formula & space group & case & theory & computed electronic band gap [eV] \\
\hline
rhombohedral AsBeGeP & #160 & (11$\bar{2}$0) slab, 5.7 Å thick film & DFT-PBE & 0.00 \\